Calculated properties

Within DFT-r2SCAN, tetragonal ordered Hf0.5Zr1.5Pd (P4mm) (at 2 GPa) is found to have an electronic density of states near the Fermi level (within about 0.2 eV) of 0.642 states/eV per atom.